Within r²SCAN, Y₄Al₄O₁₁ (P1, triclinic) is found to have a bulk modulus B of 186 GPa.
bismuth tungstate (C2/m, monoclinic) was studied in DD-RSH-CAM with spin-orbit coupling, where its calculated bandgap equals 3.6 eV.
ordered ZnSe₀.₂₅S₀.₇₅ (R3m, rhombohedral) was studied in r²SCAN+rVV10, where its shear modulus of elasticity equals 34 GPa and its Young's modulus equals 88 GPa.
Tb₄GaS₃ (Pm3̄m, cubic) was studied in r²SCAN, where its electrical resistivity of a square nanowire 8 nm wide at 300 K (r2SCAN, with any SOC correction) equals 39.2 micro-ohm cm, its Drude relaxation time at 300 K equals 19.9 fs, its phonon-limited resistivity at 77 K from the Ziman formula (r2SCAN, including any spin-orbit correction) equals 3.23 micro-ohm cm, its ħω_p (r²SCAN) equals 3.55 eV, its d ln ρ_e-ph/dT at T = 300 K (r2SCAN, SOC-corrected where applicable) equals 0.362 % per K and its ratio of worst-direction to best-direction resistivity in r2SCAN, after any SOC correction equals 1.00.
Within phonons at Γ and the response to a field (r²SCAN+rVV10), LaCuTeS (P21/c) is found to have a low-frequency dielectric constant used as input to AMSET of 21.1 and an effective polar-optical-phonon (POP) energy of 22 meV.
Within r²SCAN, Ba₂Cd₃Sn (Fmmm, orthorhombic) is found to have a calculated density of 6.08 g/cm^3, a signed distance to the hull of all other phases (positive above) of 18 meV/atom, a cohesive energy of 2.26 eV atom⁻¹ and a Fermi-level density of states of 0.57 per eV per atom.
Within Boltzmann equation in the hybrid HSE06, with P's mass set to 121.8, ordered CdSnSb₁.₅P₀.₅ (C2, monoclinic) (temperature: 300, mass of: P, mass: 121.8) is found to have a mean relative phonon linewidth at 300 K (BTE, HSE06, one element's mass changed) of 1.45 %, a wave-like tunneling fraction of κ_L at 300 K from the HSE06 Boltzmann transport equation with one element's atomic mass altered of 1.45 %, a 4ph share of the total scattering rate of heat-carrying phonons at 300 K (HSE06 phonon BTE, mass substitution on one element) of 14.0 % and a phonon mean free path at 50% cumulative lattice thermal conductivity at 300 K (BTE, HSE06, one element's mass changed) of 148.8 nm.
Within r²SCAN, CdFe₂O₄ spinel ferrite is found to have a largest site-resolved magnetic moment of 3.91 Bohr magnetons, a magnetisation μ_0M of 0.00 T and an energy of the lowest non-ferromagnetic order relative to the ferromagnetic state of -56 meV per magnetic atom.
Li₂PdO₂ (Immm, orthorhombic) (temperature: 600, bands: hse06, doping: 19) was studied in r²SCAN's bands fitted to HSE06's (with spin-orbit coupling), where its band gap E_g used in the calculation (HSE06 including spin–orbit interaction, overlap counted as negative) equals 3.29 eV.
Within r²SCAN+U, tetravanadium heptoxide (P1̄, triclinic) (remark: without LO-TO splitting) is found to have a top zone-centre optical mode of 717 cm^-1.
Within r²SCAN+U, CuMg(SO₄)₂ (P2₁/c, monoclinic) is found to have a net magnetic moment μ of 0.0 Bohr magnetons per atom.
Within r²SCAN, BaPd₂In₃ (Cmcm, orthorhombic) is found to have a volume per atom of 24 Å3/atom.